Calculated properties

| formula | space group | functional | unsigned quadrupole coupling constant (QCC) of As [MHz] | highest pure quadrupole resonance frequency of arsenic [MHz] |
|---|---|---|---|---|
| Ga₃O₃(AsO₄) | R3m | DFT (r2SCAN) | 61.2 | 30.6 |